RPBE on r2SCAN+rVV10 geometries predicts that one In atom adsorbed on a freestanding 1H-MoS2 monolayer bearing one upper-surface V_S, at 4% biaxial tension (remark: the same calculation in r2SCAN+rVV10 missed its lab check) has an energy at the most stable site relative to an adatom on the pristine sheet of -0.51 eV and a transition-state energy of through-layer migration, adatom on the pristine layer as reference of 4.04 eV.

RPBE-D3(0) on r2SCAN+rVV10 geometries gives one sulfur atom on free-standing monolayer hexagonal BN with a four-atom pore made by removing one N and its three neighbours (remark: barely checked against measurements; bonds of the sheet break open) an energy relative to an adatom on the pristine sheet, at its deepest site of -4.49 eV.